free-standing (100) slab of polar orthorhombic (Pca21) ZrO₂ with 4 cation layers, polar axis along c, clean surfaces | r²SCAN+rVV10 (remark: not checked against measurements; it may have no barrier to the lower form; only metastable) | surface energy σ (mean of both faces) 2.14 J/m^2 | energy difference E − E_m (m: bulk monoclinic P21/c phase) 892.8 meV per cation | energy relative to the most stable structure found for this film 177 meV per cation | size of the vacuum-level shift from one face to the other 0.34 eV
vacuum-separated HfO₂ (100) slab containing 8 cation planes and constructed from the tetragonal structure (space group P42/nmc), planes indexed in a 3.6 Å × 3.6 Å × 5.2 Å cell, 3 O → 2 N exchanges at a coverage of 1 per 37 Å² cell on each face | one-shot HSE06 on r²SCAN+rVV10 orbitals and geometries (remark: not checked against measurements; it may have no barrier to the lower form; only metastable) | surface energy σ (mean of both faces, relative to the crystal and free NH3 and H2O at 0 K) 3.22 J/m^2 | total energy referenced to the monoclinic (P21/c) bulk crystal and isolated NH₃ and H₂O at T = 0 K 1078.2 meV per cation
vacuum-separated Hf₀.₅Zr₀.₅O₂ (110) slab containing 6 cation planes and constructed from the tetragonal structure (space group P42/nmc), indices in the a, b, c = 3.6, 3.6, 5.2 Å setting, Hf/Zr alternating plane by plane, after adsorption of 2 NH₃ per side per 26 Å² cell | LDA on r²SCAN+rVV10 geometries (remark: not checked against measurements; it may have no barrier to the lower form; only metastable) | surface energy σ (mean of both faces, relative to the crystal and free NH3 at 0 K) 0.49 J/m^2 | E_rel w.r.t. monoclinic P21/c bulk and NH₃(g) at 0 K 219.5 meV per cation | average adsorption energy E_ads per NH₃ molecule, referenced to the clean slab (negative if favourable) -1.387 eV